{"formula": "Sb2TeSe", "sg": "P3m1", "case": "fixed Bi2TeSe cell", "xc": "PBE+D3(BJ)", "average nearest-neighbor distance ⟨d_NN⟩ [Å]": 2.988, "Sb-site bond distance averaged over the first neighbor shell [Å]": 3.004}
{"formula": "Al2GaInAsP2Sb", "sg": "Pm", "case": "shear strain of +0.75% between the [001] and [010] directions", "xc": "PBEsol", "average nearest-neighbor distance ⟨d_NN⟩ [Å]": 2.441, "d_min(Ga–first shell) [Å]": 2.374, "longest Ga–neighbour distance in the first coordination sphere [Å]": 2.582}
{"formula": "Sn2ZrSe6", "sg": "C2/m", "case": "fixed TiSn2Se6 cell", "xc": "rev-vdW-DF2", "average nearest-neighbor distance ⟨d_NN⟩ [Å]": 2.701, "average distance from the Zr site to its 6 nearest neighbors [Å]": 2.699}
{"formula": "VTaPtS6", "case": "nanosheet", "xc": "LDA", "average nearest-neighbor distance ⟨d_NN⟩ [Å]": 2.374, "thickness d from the bottommost to the topmost atom [Å]": 2.869, "cell length a [Å]": 5.743, "average distance from the Pt site to its 6 nearest neighbors [Å]": 2.378}
{"formula": "Ag3Na3Tl2Se4", "sg": "Cm", "case": "fixed K2Na3Ag3Se4 cell", "xc": "PBE", "average nearest-neighbor distance ⟨d_NN⟩ [Å]": 2.772, "average distance from the Tl site to its 11 nearest neighbors [Å]": 3.680}
{"formula": "Sn5STe4", "sg": "I4/mmm", "case": "(001)-plane biaxial strain: +1%, cell clamped out of plane", "xc": "PBE", "average nearest-neighbor distance ⟨d_NN⟩ [Å]": 3.066, "d_min(Te–first shell) [Å]": 3.121, "longest Te–neighbour distance in the first coordination sphere [Å]": 3.337}
{"formula": "Ti3WO8", "sg": "C222", "case": "(010)-plane biaxial strain: +3%, cell clamped out of plane", "xc": "PBEsol", "average nearest-neighbor distance ⟨d_NN⟩ [Å]": 1.965, "d_min(O–first shell) [Å]": 1.938, "longest O–neighbour distance in the first coordination sphere [Å]": 2.090}
{"formula": "NaK3Se2O8", "sg": "P-3m1", "case": "fixed K3NaS2O8 cell", "xc": "r²SCAN", "average nearest-neighbor distance ⟨d_NN⟩ [Å]": 1.886, "average distance from the Se site to its 4 nearest neighbors [Å]": 1.640}
{"formula": "Bi-IV", "sg": "Cmce", "case": "shear strain of +3.6% between the [010] and [100] directions", "xc": "PBE", "average nearest-neighbor distance ⟨d_NN⟩ [Å]": 3.309, "d_min(Bi–first shell) [Å]": 3.296, "longest Bi–neighbour distance in the first coordination sphere [Å]": 3.877}
{"formula": "SnZrGeSi3N8", "sg": "R3m", "case": "uniaxially strained by +2.4% along [0001], zero transverse strain", "xc": "r²SCAN", "average nearest-neighbor distance ⟨d_NN⟩ [Å]": 1.916, "d_min(Ge–first shell) [Å]": 1.857, "longest Ge–neighbour distance in the first coordination sphere [Å]": 1.857}
{"formula": "WSSe", "sg": "R3m", "case": "on the lattice of ReSSe", "xc": "r2SCAN+D3(BJ)", "remark": "doubtful", "average nearest-neighbor distance ⟨d_NN⟩ [Å]": 2.442, "average distance from the W site to its 6 nearest neighbors [Å]": 2.461}
{"formula": "RuLi3C4", "sg": "Immm", "case": "fixed Sc3RuC4 cell", "xc": "PBEsol", "average nearest-neighbor distance ⟨d_NN⟩ [Å]": 1.788, "Li-site bond distance averaged over the first neighbor shell [Å]": 2.399}
{"formula": "RuNiAl2", "sg": "P4/mmm", "case": "+1.5% shear strain between [100] and [001]", "xc": "PBE", "average nearest-neighbor distance ⟨d_NN⟩ [Å]": 2.546, "d_min(Al–first shell) [Å]": 2.545, "longest Al–neighbour distance in the first coordination sphere [Å]": 3.002}
{"formula": "Pt2Fe2HfMg", "sg": "Imm2", "case": "(001)-plane biaxial strain: +2%, cell clamped out of plane", "xc": "PBE", "average nearest-neighbor distance ⟨d_NN⟩ [Å]": 2.659, "d_min(Pt–first shell) [Å]": 2.586, "longest Pt–neighbour distance in the first coordination sphere [Å]": 3.119}
{"formula": "Hf2PbSiO8", "sg": "Imm2", "case": "fixed SnHf2SiO8 cell", "xc": "PBEsol", "average nearest-neighbor distance ⟨d_NN⟩ [Å]": 1.895, "average distance from the Pb site to its 6 nearest neighbors [Å]": 2.134}
{"formula": "WS2", "case": "nanosheet", "xc": "PBEsol", "average nearest-neighbor distance ⟨d_NN⟩ [Å]": 2.400, "thickness d from the bottommost to the topmost atom [Å]": 3.137, "cell length a [Å]": 3.146, "average distance from the S site to its 3 nearest neighbors [Å]": 2.400}